hydroxylated monoclinic HfO2(-111), with 2.3 terminal OH and 2.3 bridging OH per nm², surface Hf atom (bonded to 6 O, and to O of the adsorbate; 1.6 Å below the adsorbate-free surface's top heavy atom) beside intact adsorbed benzaldehyde, coverage 0.76 per nm²; r2SCAN ΔSCF on r2SCAN+rVV10 geometries (remark: its lab check passed, but had no case like this; its calibration, in a metal, may not carry over; less sure for a transition metal in a compound); Hf 4f7/2 BE (vs. E$_{vac}$ of the adsorbate-free surface, one-point calibration to experiment): 21.64 eV